When Fm-3m HoS (100)/P4/nmm LaCuOSe (102) is calculated with r²SCAN+rVV10 (remark: this method failed a lab check: work of separation), the work per unit area to separate the interface into two free surfaces is 1.32 J/m². We ran HSE06 + spin-orbit coupling on AlxGa1−xAs (x = 0.0625)/InxGa1−xP (x = 0.4375) on a (001) GaAs substrate and found that its CBO (second layer relative to the first layer) is 0.153 eV, its VBO (first layer relative to the second layer) is 0.429 eV, its calculated band gap of the first layer is 1.37 eV and its calculated band gap of the second layer is 1.95 eV. We ran r²SCAN+rVV10 on I4/mmm In(101) on P63/mmc PdTe(10-10) and found that its work per unit area to separate the interface into two free surfaces is 1.13 J/m², its minimum atom–atom distance between film and substrate is 2.70 Å and its contact potential difference (CPD) is -0.981 eV. When the P-3m1 ZrS2 (0001)/Fm-3m CaTe (100) heterojunction, fit 2 is calculated with r²SCAN+rVV10 with HSE06 band edges, the VBO (film relative to the substrate) is -1.39 eV and the CBO (film relative to the substrate) is -1.74 eV. We ran r²SCAN+rVV10 with HSE06 band edges on P42/mnm V8N (100)/Fd-3m Ge (100) (remark: this method failed a lab check: a barrier's change between two metals on one substrate) and found that its n-type barrier height is 0.612 eV and its p-type barrier height is 0.0585 eV. We ran r²SCAN+rVV10 with HSE06 band edges on Amm2 BaTiO3(100) on P63/mmc MoS2(0001) and found that its VBO (film relative to the substrate) is -0.229 eV and its CBO (film relative to the substrate) is 1.84 eV. We ran r²SCAN+rVV10 on P63mc MgTe (10-10)/I-42m Zr3GeO8 (001) and found that its work per unit area to separate the interface into two free surfaces is 0.626 J/m², its minimum atom–atom distance between film and substrate is 2.03 Å and its interfacial dipole energy is 0.823 eV. We ran HSE06 + spin-orbit coupling on Ge/Zn0.5625Cd0.4375S on Zn0.5625Cd0.4375S(110) (remark: this method failed a lab check: barrier for electrons) and found that its CBO (second layer relative to the first layer) is -0.107 eV.